DFT results

| formula | space group | theory | volume [Å³ per atom] |
|---|---|---|---|
| rhombohedral ZnLaPS | R-3m | HSE06 | 23.3 |
| triclinic HgZn7Se2Te4S2 | P1 | Stillinger-Weber (force field) | 25.5 |